Simulation summary

Formula	Functional	Bond length r(C–H) (reactant 1, reacting bond) [Å]	BO_Mayer(C–H) of the reacting bond in reactant 1	Hirshfeld charge q(C) at the first reactant's reaction site [e]
gas-phase abstraction Si(CH3)3(N(CH3)2) + F → Si(CH3)3(N(CH2)(CH3)) + HF	ωB97X-D3(BJ)	1.10	0.96	-0.07